Computed values

Crystal & System & Theory & Remark & Result \\
\hline
amorphous SiO2 film surface carrying 4.1 fluorine atoms per nm² & ligand transfer F* + Hacac → acac* + HF, which hands acac to a top Si atom (originally bonded to 3 O and 1 F), 1.45 nm² surface cell & rev-vdW-DF2//r2SCAN+rVV10 & not checked against measurements; one patch of a glass that a learned potential made & initial-state adsorption energy E_ads (negative values indicate binding) -0.57 eV; energy of reaction between the separated reactants and the separated products 0.55 eV; ΔE_rxn (separated reactants → adsorbed products, before desorption) 0.34 eV; desorption energy of the gaseous reaction product 0.20 eV \\
clean Si(001)-2×1 with −1.5% in-plane biaxial strain & reaction SiH2Cl2(g) → SiHCl2* + H* (dissociative adsorption) at the two atoms of one dimer (bare Si and bare Si), 2.29 nm² surface cell & rev-vdW-DF2//r2SCAN+rVV10 & not checked against measurements & binding energy before reaction (negative if bound) -0.46 eV; E_rxn (product vs. separated reactants) -2.16 eV \\